* HCl in Cmc21, at 1 GPa: HSE06+D3 lowest optical phonon frequency at Γ (imaginary shown as negative) 68.37 cm⁻¹
* monoclinic Mg2B2C in #12: GGA-PBEsol (remark: doubtful: the cell and its end members may not have kept one structure) ΔH_mix relative to Mg2C3 (C2/m) and Mg2B3 (C2/m) -101.2 meV/atom
* monoclinic GaIn3NSb3 in #6: PET-OMat-S (machine-learned potential) bulk modulus K 42 GPa
* tetragonal SnTaBa2O6 in #123, -0.75% uniaxial deformation along [110]: TM N(E) within ~0.2 eV of E_F 0.119 states/eV per atom, total energy per atom referenced to zero strain 0.616 meV/atom, tension-positive uniaxial stress -1.585 GPa